First-principles data

- the reaction Si(CH3)(CHCH2)* → SiCH3* + CH2CH* on Al/Cu-terminated η2-CuAl(001) (axes b < c < a): rev-vdW-DF2 d(C–Si) at the transition state for the bond being cleaved 2.36 Å, rigid-slab imaginary frequency at the first-order saddle point, given as a positive number 98 cm^-1, net atomic Bader charges summed over the adsorbate in the transition state -1.22 e, ZPE correction to the forward barrier -0.03 eV
- dissociation of adsorbed SiH3CH2CHCH2 into adsorbed CH2CHCH2 and SiH3 on Ni/Si-terminated NiSi(010) (lattice parameters b < a < c): rev-vdW-DF2 (remark: a much lower path may exist) d(C–Si) at the transition state for the bond being cleaved 2.48 Å, rigid-slab imaginary frequency at the first-order saddle point, given as a positive number 174 cm^-1, net atomic Bader charges summed over the adsorbate in the transition state -0.35 e, ZPE correction to the forward barrier -0.04 eV